Within GW (G0W0@r2SCAN), calcium copper scandium selenide (CaCuScSe3) in P2_1/m, #11 is found to have a theoretical lowest direct bandgap of 1.61 eV, a theoretical energy gap including spin-orbit interaction of 1.58 eV and a theoretical Eg^dir (with SOC) of 1.59 eV. the Ba-Au-Zn compound Ba8Au3Zn in R-3m, #166 was studied in r2SCAN+rVV10, where its abs(CQ) for Zn equals 0.278 MHz and its Zn NQR frequency ν_NQR (highest line) equals 0.083 MHz. Within r2SCAN+rVV10, CsAgHgTe2 in C2/m is found to have a principal EFG component Vzz at the Hg site of 29.9 ×10²¹ V/m², an EFG asymmetry parameter η at the Hg site of 0.38, an abs(CQ) for Hg of 280 MHz and a Hg NQR frequency ν_NQR (highest line) of 143 MHz. Within r2SCAN+SOC, the V-Mn-Co-Al compound VMnCoAl in P4mm, #99 is found to have a MAE per unit volume of -0.019 MJ/m³ and an E_MAE of -0.0027 meV per magnetic atom.